Calculated properties

orthorhombic CrFe₁₄Ga [Cmmm, No. 65]
functional: DFT-r2SCAN
mean Bader basin volume (Cr): 11.2 Å³
mean Bader basin volume (Fe): 11.9 Å³
mean Bader basin volume (Ga): 13.2 Å³

CsRb2RuF6 [Pmmn]
functional: DFT-r2SCAN
mean Bader basin volume (Cs): 35.8 Å³
mean Bader basin volume (Rb): 25.7 Å³
mean Bader basin volume (Ru): 12.0 Å³
mean Bader basin volume (F): 15.7 Å³

tetragonal Hf₂FeAu [P4/mmm, No. 123]
functional: DFT-r2SCAN
mean Bader basin volume (Hf): 14.6 Å³
mean Bader basin volume (Fe): 17.6 Å³
mean Bader basin volume (Au): 24.1 Å³

one-dimensional long-period superstructure PdCu₃ [P4/mmm, No. 123]
functional: DFT-r2SCAN
mean Bader basin volume (Pd): 15.6 Å³
mean Bader basin volume (Cu): 11.3 Å³